With r2SCAN+rVV10, we obtain for Np-237 Mossbauer data on NpTlK2S4 (P2/m) a δIS (Np, rel. to NpAl2) of -12 mm/s.